Simulation summary

| compound | space group | case | functional | remark | result |
|---|---|---|---|---|---|
| TiZr2Ta5Si4 | Cmm2 | -1% uniaxial strain along [010] | PET-MAD-S 1.6 (machine-learned potential) | - | energy relative to the unstrained cell 1.476 meV/atom; uniaxial stress, positive in tension -2.735 GPa |
| rhombohedral GaBP$_2$ | R3m | under biaxial strain of +2% in the (0001) plane, other dimensions fixed | PBE+D4 | - | energy relative to the unstrained cell 9.577 meV/atom; mean in-plane stress, positive in tension 4.674 GPa |
| rhombohedral ordered Sn$_{1.5}$Ge$_{1.5}$N$_4$ | R$\bar{3}$m | +2.25% isotropic strain within the (0001) plane | SevenNet-0 (machine-learned potential) | - | energy relative to the unstrained cell 12.81 meV/atom; mean in-plane stress, positive in tension 7.299 GPa |
| potarite (PdHg) | - | +4.5% isotropic strain within the (001) plane | PET-OMat-S (machine-learned potential) | - | energy relative to the unstrained cell 12.40 meV/atom; mean in-plane stress, positive in tension 1.705 GPa |
| trigonal ordered W$_{0.5}$Mo$_{0.5}$S$_{0.75}$Se$_{1.25}$ | P3m1 | under biaxial strain of -3% in the (0001) plane, other dimensions fixed | MACE-MPA-0+D3(BJ) (machine-learned potential) | - | energy relative to the unstrained cell 31.32 meV/atom; mean in-plane stress, positive in tension -9.136 GPa |
| monoclinic PtCo$_7$Ge$_7$Si | Cm | under biaxial strain of -3% in the (010) plane, other dimensions fixed | r2SCAN+rVV10 | - | energy relative to the unstrained cell 34.59 meV/atom; mean in-plane stress, positive in tension -15.08 GPa |
| monoclinic Si$_6$C$_5$Ge | Cm | -0.5% isotropic strain within the (001) plane | PET-OMAD-S (machine-learned potential) | - | energy relative to the unstrained cell 0.797 meV/atom; mean in-plane stress, positive in tension -2.233 GPa |
| monoclinic TaMo$_2$Cu$_2$Al$_6$ | Cm | under biaxial strain of +1.6% in the (001) plane, other dimensions fixed | PET-OMat-S (machine-learned potential) | - | energy relative to the unstrained cell 6.869 meV/atom; mean in-plane stress, positive in tension 4.426 GPa |
| wurtzite AlAs | P63mc | +0.75% uniaxial strain along [1-100] | DFT-PBE | - | energy relative to the unstrained cell 0.422 meV/atom; uniaxial stress, positive in tension 0.775 GPa |
| hexagonal WN | P6$_3$/mmc | -1.5% isotropic strain within the (0001) plane | PET-OMat-S (machine-learned potential) | - | energy relative to the unstrained cell 11.51 meV/atom; mean in-plane stress, positive in tension -12.19 GPa |
| trigonal CaMg$_2$PBi | P3m1 | +3.6% isotropic strain within the (11$\bar{2}$0) plane | WC | - | energy relative to the unstrained cell 16.59 meV/atom; mean in-plane stress, positive in tension 2.727 GPa |
| Hf2ZrS5Se | P3m1 | +1.5% biaxial strain in the (0001) plane, other dimensions held | MACE-MPA-0+D3(BJ) (machine-learned potential) | - | energy relative to the unstrained cell 5.206 meV/atom; mean in-plane stress, positive in tension 2.402 GPa |
| 2H-WSe$_2$ | - | -1.5% uniaxial strain parallel to [0001] | PET-OMat-S+D3(BJ) (machine-learned potential) | - | energy relative to the unstrained cell 0.912 meV/atom; uniaxial stress, positive in tension -1.006 GPa |
| Mg2CdHg3O6 | R3 | +2% biaxial strain in the (0001) plane, other dimensions held | r2SCAN+rVV10 | - | energy relative to the unstrained cell 7.003 meV/atom; mean in-plane stress, positive in tension 3.628 GPa |
| Si7C | P3m1 | +0.8% uniaxial strain along [11-20] | DFT (r2SCAN) | doubtful: it includes the strain energy of another functional's geometry | energy relative to the unstrained cell 1.148 meV/atom |
| zinc blende InAs | F$\bar{4}$3m | under biaxial strain of +2% in the (001) plane, other dimensions fixed | PBE+D3 | - | energy relative to the unstrained cell 7.881 meV/atom; mean in-plane stress, positive in tension 2.079 GPa |
| GeBiSbTe4 | R3m | -2% biaxial strain in the (0001) plane | DFT-PBEsol | - | energy relative to the unstrained cell 3.846 meV/atom; mean in-plane stress, positive in tension -0.840 GPa |
| rhombohedral LiNbO$_3$ | R3c | -1% uniaxial strain parallel to [1$\bar{1}$00] | MACE-MPA-0+D3(BJ) (machine-learned potential) | - | energy relative to the unstrained cell 0.508 meV/atom; uniaxial stress, positive in tension -1.534 GPa |
| WSn3O8 | Pmmm | -0.5% biaxial strain in the (100) plane | PET-OMAD-S (machine-learned potential) | - | energy relative to the unstrained cell 0.533 meV/atom; mean in-plane stress, positive in tension -1.411 GPa |
| MgZnSe2 | P63mc | +3.6% biaxial strain in the (0001) plane | DFT (r2SCAN) | - | energy relative to the unstrained cell 18.73 meV/atom; mean in-plane stress, positive in tension 3.364 GPa |
| orthorhombic ordered CdS$_{0.75}$Se$_{0.25}$ | Pmm2 | under biaxial strain of +1.6% in the (001) plane, other dimensions fixed | Stillinger-Weber (force field) | - | energy relative to the unstrained cell 5.549 meV/atom; mean in-plane stress, positive in tension 2.114 GPa |
| cubic K$_2$SeBr$_6$ | Fm$\bar{3}$m | -1% uniaxial strain parallel to [111] | DFT-PBE | - | energy relative to the unstrained cell 0.241 meV/atom; uniaxial stress, positive in tension -0.174 GPa |
| orthorhombic Ru$_5$Pt | Pmmn | under biaxial strain of +1.5% in the (001) plane, other dimensions fixed | MACE-MPA-0 (machine-learned potential) | - | energy relative to the unstrained cell 15.02 meV/atom; mean in-plane stress, positive in tension 10.91 GPa |
| monoclinic ordered In$_{0.5}$Al$_{0.5}$BN$_2$ | Pm | +1% isotropic strain within the (010) plane | DFT (r2SCAN) | - | energy relative to the unstrained cell 2.738 meV/atom; mean in-plane stress, positive in tension 4.554 GPa |
| monoclinic Ba$_3$CdF$_8$ | Pm | -1.2% uniaxial strain parallel to [100] | SevenNet-l3i5 (machine-learned potential) | - | energy relative to the unstrained cell 0.451 meV/atom; uniaxial stress, positive in tension -0.695 GPa |
| orthorhombic Mg$_5$ZnO$_6$ | Cmmm | +1% isotropic strain within the (001) plane | DFT (LDA) | - | energy relative to the unstrained cell 1.872 meV/atom; mean in-plane stress, positive in tension 3.153 GPa |
| L11 PtCu | R$\bar{3}$m | +2% isotropic strain within the (0001) plane | DFT-PBE | doubtful | energy relative to the unstrained cell 11.46 meV/atom |
| monoclinic ordered Ge$_{0.5}$Si$_{2.5}$N$_4$ | Pm | -1% isotropic strain within the (001) plane | DFT-PBEsol | doubtful | energy relative to the unstrained cell 3.078 meV/atom |
| tetragonal RhPt | P4/mmm | -1.6% isotropic strain within the (110) plane | CHGNet 0.3.0 (machine-learned potential) | - | energy relative to the unstrained cell 3.505 meV/atom; mean in-plane stress, positive in tension -2.366 GPa |
| tetragonal K$_2$PdF$_4$ | I4/mmm | -1% isotropic strain within the (001) plane | PET-OMat-S (machine-learned potential) | - | energy relative to the unstrained cell 0.938 meV/atom; mean in-plane stress, positive in tension -0.859 GPa |
| hexagonal MgTe | P6$_3$mc | +3% axial strain along [11$\bar{2}$0] at fixed cross-section | PET-OMat-S (machine-learned potential) | - | energy relative to the unstrained cell 4.552 meV/atom; uniaxial stress, positive in tension 1.444 GPa |
| InGaAl4N6 | Cm | uniaxial strain ε = -1.5% along [100] | PET-MAD-S 1.6 (machine-learned potential) | - | energy relative to the unstrained cell 2.285 meV/atom; uniaxial stress, positive in tension -4.257 GPa |